Simulation summary

At the r²SCAN level, an O atom (bonded to 1 In, 1 Ga and 1 Zn; 3.21 Å from the defect) at interstitial H (charge +1; as a hydroxyl; nearest metals Zn at 2.4 Å, Zn at 2.5 Å, Zn at 2.6 Å, In at 2.7 Å and Zn at 2.9 Å) in amorphous InGaZnO4 (remark: not checked against measurements; a learned potential made the glass; includes a lasting rearrangement of the glass; without the cell's charged background, about 0.2 eV higher per unit of positive charge; with the core hole its sign may differ) shows an initial-state O 1s binding-energy shift (relative to its element's mean in the defect-free film) of -0.07 eV and an initial-state O 1s binding-energy shift (relative to the same atom without the defect) of -0.08 eV.

According to LAK on r²SCAN geometries, a Ga atom (bonded to 4 O; to 5 O without the defect; 2.65 Å from the defect) at interstitial H (charge +1; as a hydroxyl; nearest metals Ga at 2.4 Å, Ga at 2.6 Å, Ga at 2.6 Å, Ga at 3.1 Å and Ga at 3.4 Å) in amorphous-phase Ga2O3 (remark: such values missed their lab check; a learned potential made the glass; includes a lasting rearrangement of the glass) has a quadrupole coupling C_Q of ⁷¹Ga of -18.3 MHz.

At the LDA level, tetragonal P42/nmc Hf0.5Zr0.5O2 with Ga substituting 6.25% of the cation sites and charge-compensating vacancies on 1.56% of the O sites (epitaxially strained to the (111) plane of the polar phase at +2% biaxial strain, in its own lowest-energy orientation, single Hf15Zr15Ga2O63 SQS) (remark: not checked against measurements; the tetragonal cell is distorted, and is tetragonal only on average) shows a mean optical permittivity of 5.25.

At the r²SCAN level, a Ga atom (bonded to 5 O; 3.76 Å from the defect) at interstitial H (charge +1; as a hydroxyl; nearest metals Ga at 2.3 Å, Ga at 2.5 Å, Ga at 2.5 Å, In at 2.6 Å and Zn at 3.0 Å) in amorphous In-Ga-Zn-O (In:Ga:Zn = 2:2:1) (remark: such values missed their lab check; a learned potential made the glass) shows a quadrupole coupling C_Q of ⁷¹Ga of -13.6 MHz and a field-gradient asymmetry η of 0.78.

At the rev-vdW-DF2//r²SCAN+rVV10 level, the etch step *MgF + HF(g) → *MgF-F + H (on 1 O) (HF splitting its H-F bond; once the site has reacted with 1 HF) on pristine MgO(100) (cell area 1.41 nm²) (remark: not checked against measurements; other bonds change too; the product isn't quite the equation's) shows a reaction energy (from the separated reactants to the product) of -0.87 eV.

At the optB88-vdW//rev-vdW-DF2 level, the SiH3-covered Si-terminated (10-11) surface of hexagonal MoSi2 (supercell area of 1.07 nm²) (remark: not checked against measurements; at best metastable in rev-vdW-DF2) shows a mean formation energy per adsorbate (4.7 per nm², against SiH4(g) and H2(g)) of -0.44 eV, a mean formation energy per adsorbate (5.6 per nm², against SiH4(g) and H2(g)) of -0.41 eV and a mean formation energy per adsorbate (6.6 per nm², against SiH4(g) and H2(g)) of -0.31 eV.

According to r²SCAN, an O atom (bonded to 2 In and 2 Zn; 2.86 Å from the defect) at an O vacancy (charge 0; the missing O was bonded to 2 In and 1 Zn; nearest metals Zn at 1.7 Å, In at 1.7 Å, In at 2.1 Å, In at 3.2 Å and In at 3.4 Å) in amorphous indium-zinc oxide (1:1 In:Zn) (remark: not checked against measurements; a learned potential made the glass; with the core hole its sign may differ) has an initial-state O 1s binding-energy shift (relative to its element's mean in the defect-free film) of 0.03 eV and an initial-state O 1s binding-energy shift (relative to the same atom without the defect) of 0.09 eV.

At the CCSD(T)//ωB97X-D3(BJ) level, the gas-phase dissociative ionization e⁻ + PMe2 → PMe⁺ + CH3 + 2 e⁻ (remark: not checked against measurements) shows a thermochemical threshold energy at 0 K of 11.72 eV.

According to r²SCAN, a B–Si defect pair (B_Al–Si_Al) in aluminum nitride (ground-state configuration in each charge state) (remark: not checked against measurements) has a lowest principal value of the elastic dipole (positive if it expands the crystal) (charge +1, Fermi level at the valence band top) of -20.6 eV, a middle principal value of the elastic dipole (positive if it expands the crystal) (charge +1, Fermi level at the valence band top) of -14.2 eV and a highest principal value of the elastic dipole (positive if it expands the crystal) (charge +1, Fermi level at the valence band top) of -6.5 eV.

At the PBEsol on HSE06 geometries level, interstitial H (charge +1; 0.9 Å into the Si0.75Ge0.25 from the Si0.75Ge0.25/SiO2 interface at the channel's upper face; nearest its centre are H at 0.0 Å, Si at 1.6 Å and Si at 1.6 Å) in a stack of HfO2/SiO2 on Si0.75Ge0.25(001) strained to Si (remark: atoms' shifts narrowly missed their lab check; one small model of the interface; the alloy is an ordered stand-in) shows an initial-state Si 2p binding-energy shift caused by the defect (one atom 3.9 Å from the defect's centre, the higher in value of 2 sorts there) of 0.42 eV, an initial-state Si 2p binding-energy shift caused by the defect (one atom 4.0 Å from the defect's centre) of 0.33 eV and an initial-state Si 2p binding-energy shift caused by the defect (one atom 4.1 Å from the defect's centre) of 0.28 eV.

According to harmonic transition-state theory on rev-vdW-DF2, ligand loss from adsorbed Ru(cyclo[CCHCHCHCHCH])(chd) to give Ru(chd)* and cyclo[CCHCHCHCHCH]* on Ru(0001) (chd: 1,3-cyclohexadiene) (remark: this method missed its lab check on barriers) has a log10 of the forward rate constant in s⁻¹ (200 °C) of 7.6, a log10 of the forward rate constant in s⁻¹ (300 °C) of 8.5, a log10 of the forward rate constant in s⁻¹ (400 °C) of 9.2 and a log10 of the backward rate constant in s⁻¹ (300 °C, per site at unit coverages) of 10.1.

According to rev-vdW-DF2, the reaction CH2OH* → CHOH* + H* on Ir(111) has a C-H distance in the transition state (breaking bond) of 1.40 Å, a magnitude of the transition state's imaginary frequency (rigid slab) of 567 cm-1, a net Bader charge on the adsorbate in the transition state of -0.12 e and a zero-point correction to the forward barrier of -0.14 eV.

At the scalar-relativistic ωB97M-V level, the isolated neutral Li–W diatomic system (lowest state found, head-on (180° c.m. scattering), c.m. energies) (remark: not checked against measurements; lacks spin-orbit coupling, which matters here) shows a distance of closest approach (at 1 eV) of 1.749 Å, a distance of closest approach (at 3 eV) of 1.579 Å, a distance of closest approach (at 10 eV) of 1.246 Å, a distance of closest approach (at 30 eV) of 0.996 Å and a distance of closest approach (at 100 eV) of 0.741 Å.

According to RPBE ΔSCF on r²SCAN+rVV10 geometries, a surface Cu atom (bonded to H and 9 Cu; level with the adsorbate-free surface's top heavy atom; one of 3 alike) beside the adsorbed product of the step EtSH → SEt* + H* (EtSH dissociates at a bond to H) on bare (111)-oriented copper surface (surface concentration Γ = 1.14 nm⁻²) (remark: its lab check passed, but had no case like this; the product may have lower forms) has a core-level Cu 2p3/2 binding energy (from the Fermi level, calibrated to one measured line) of 932.71 eV and a core-level Cu 2p3/2 binding-energy shift (relative to the substrate's own line) of -0.10 eV.

According to HSE06 on r²SCAN+rVV10 geometries, antipolar o-ZrO2 (Pbca) with 6.25% Gd cation substitution compensated by 1.56% vacancies on the O sublattice (epitaxially strained to the (111) plane of the polar phase at +2% biaxial strain, in its own lowest-energy orientation, single Zr30Gd2O63 SQS) (remark: not checked against measurements) has an energy relative to the polar Pca21 film of 2.4 meV per formula unit.

According to CCSD(T)//ωB97X-D3(BJ), the gas-phase reaction e + POI2 → POI + I⁺ + 2e (remark: not checked against measurements) has a thermochemical threshold energy at 0 K of 10.75 eV.